Simulation summary

r2SCAN ΔSCF predicts that a metal with a share of the trapped electrons at an O vacancy (charge 0) in amorphous InGaZnO4 (remark: not checked against measurements; a learned potential made the glass; some sites may ionize in a larger cell; some sites include a lasting rearrangement of the glass) has a mean In 3d core-level binding-energy shift over the 8 sites bonded to 5 O (relative to the In mean in the defect-free film) of -0.39 eV, a Zn 2p BE shift vs. the defect-free film's Zn mean (average of 23 Zn sites) of 0.00 eV, a lowest Zn 2p binding energy shift among 23 Zn sites with respect to the Zn average in the defect-free film of -0.76 eV, a Zn 2p chemical shift with respect to the average Zn 2p binding energy in the defect-free film, highest of 23 sites where that atom is zinc of 0.66 eV, a Zn 2p binding energy shift scatter (1σ, 23 sites where the selected atom is Zn) of 0.34 eV and a mean Zn 2p core-level binding-energy shift over the 3 sites bonded to 2 O (relative to the Zn mean in the defect-free film) of 0.27 eV.